Within r2SCAN, Ga2Al3N5 (space group I-4m2) is found to have a density of 4.461 g/cm³, a mean distance to the nearest neighbour of 1.908 Å, a lattice constant a of 3.130 Å, a lattice constant c of 22.07 Å and a mean distance from the Al site to its 4 nearest neighbours of 1.896 Å.
In4Pt3IrSr2 (space group P-4m2) was studied in mBEEF, where its density of states within about 0.2 eV of the Fermi level equals 0.459 states/eV per atom.
ZrN (space group P-62m) (at the lattice parameters of ZrO) was studied in HSE12s, where its density of states within about 0.2 eV of the Fermi level equals 0.287 states/eV per atom.
Within r2SCAN, Co8Fe2WV (space group P-4m2) (remark: doubtful) is found to have a volume of 12 Å³ per atom.
Nb3SnO8 (space group P2) was studied in PBEsol, where its reflectance at 589 nm equals 25.10 %, its refractive index at 589 nm equals 2.472, its extinction coefficient at 589 nm equals 1.071, its refractive index at 193 nm equals 1.642 and its extinction coefficient at 193 nm equals 1.356.
Within r2SCAN, orthorhombic BaSi2 (space group Pnma) (+2.4% biaxial strain in the (100) plane) is found to have a longest distance from Si to its first shell of neighbours of 2.414 Å and a strain normal to the (100) plane of -1.981 %.
TiBaSe3 (space group Pm-3m) was studied in HISS, where its bulk modulus equals 72 GPa.
BaSr2CaHf2Ti2O12 (space group R3m) was studied in r2SCAN, where its volume equals 13 Å³ per atom.